## the gas-phase dissociative electron attachment e⁻ + ReO(NMe2) → ReO⁻ + NMe2
B2GP-PLYP-D3(BJ)//ωB97X-D3(BJ) results
remark: not checked against measurements
thermochemical threshold energy at 0 K: 2.63 eV

## a-In–Ga–Zn–O with cation ratio In:Ga:Zn = 2:2:1, random atom, no defects
r2SCAN ΔSCF results
remark: not checked against measurements; a learned potential made the glass
core-level O 1s binding-energy shift (relative to its element's mean in the defect-free film, mean over the 4 sites where it's bonded to 3 In and 1 Ga): 0.23 eV
core-level O 1s binding-energy shift (relative to its element's mean in the defect-free film, mean over the 6 sites where it's bonded to 3 In and 1 Zn): -0.03 eV
core-level O 1s binding-energy shift (relative to its element's mean in the defect-free film, mean over the 13 sites where it's bonded to 1 In and 2 Ga): 0.36 eV
core-level O 1s binding-energy shift (relative to its element's mean in the defect-free film, mean over the 3 sites where it's bonded to 1 In, 2 Ga and 1 Zn): 0.42 eV
core-level O 1s binding-energy shift (relative to its element's mean in the defect-free film, mean over the 8 sites where it's bonded to 1 In, 1 Ga and 1 Zn): -0.34 eV
core-level O 1s binding-energy shift (relative to its element's mean in the defect-free film, mean over the 3 sites where it's bonded to 1 In, 1 Ga and 2 Zn): 0.61 eV

## amorphous indium zinc oxide with an atomic In:Zn ratio of 1:1, H atom (of a hydroxyl; nearest O at 0.989 and 1.71 Å; its O has In at 2.14 Å (which has 6 O), In at 2.19 Å (6 O), In at 2.39 Å (6 O)) at an O vacancy holding two H (charge +2; as one H on metal and a hydroxyl; the missing O was bonded to 4 In; nearest metals In at 2.0 Å, In at 2.1 Å, In at 2.4 Å, In at 2.6 Å and In at 3.5 Å)
HSE06 on r2SCAN geometries results
remark: such values missed their lab check, which had only other elements; a learned potential made the glass
quadrupole coupling C_Q of ²H: 0.220 MHz
field-gradient asymmetry η: 0.04

## cubic SrTiO3 [Pm-3m], strontium-site arsenic (AsSr)
r2SCAN with HSE06 band edges + a hydrogenic model with r2SCAN's band mass results
remark: the host's gap is unsure
transition level above valence band (+1/0): 3.33 eV
transition level below conduction band (+1/0): 0.00 eV

## conversion of adsorbed CH2CHCHCH2O and adsorbed oxygen into adsorbed CH2CHCHCHO and adsorbed OH on Rh(211)
r2SCAN+rVV10//rev-vdW-DF2 results
remark: not checked against measurements; the slab's lower magnetic state isn't used
reaction energy (each species adsorbed separately): -0.98 eV

## a-In–Ga–Zn–O with cation ratio In:Ga:Zn = 1:1:4, O atom (bonded to 4 Zn at 1.91 to 2.18 Å), pristine, quenched model 4
r2SCAN with semicore states results
remark: such values missed their lab check; a learned potential made the glass; the sign means little, as η is near 1
quadrupole coupling C_Q of ¹⁷O: -1.08 MHz

## isolated P⁰–Sn⁰ atom pair, lowest electronic state found, relative to the separated-atom limit
scalar-relativistic Hartree-Fock results
remark: not checked against measurements
interaction energy (1.2 Å apart): 54.14 eV
interaction energy (1.3 Å apart): 36.79 eV
interaction energy (1.4 Å apart): 24.78 eV
interaction energy (1.5 Å apart): 16.33 eV
interaction energy (1.6 Å apart): 10.40 eV
interaction energy (1.8 Å apart): 3.608 eV

## amorphous InGaZnO4, reaction Ga-O + H2 → Ga-H + H-O of one molecule with one Ga-O bond, at one 1.89 Å bond picked for a low transition state, with the attacked Ga bonded to 5 O, and the leaving O to 2 Ga and 1 Zn at angles of 96° and 149° to the bond
PBE0-D3(BJ) on r2SCAN+rVV10 geometries results
remark: a learned potential made the glass
calculated gap of the cell at Γ (before the molecule comes): 3.24 eV
calculated gap of the cell at Γ (with the molecule beside it, before it reacts): 3.42 eV